Computed values

## Co₃Ni₇ (#12)
r²SCAN results
N_3d(EF) of Co in states/(eV·Co atom): 1.04
N_3d(EF) of Ni in states/(eV·Ni atom): 0.70

## Ni₉Sb₂Ta (#123)
r²SCAN results
N_5d(EF) of Ta in states/(eV·Ta atom): 0.26
N_3d(EF) of Ni in states/(eV·Ni atom): 0.45
N_5s(EF) of Sb in states/(eV·Sb atom): 0.012
N_5p(EF) of Sb in states/(eV·Sb atom): 0.39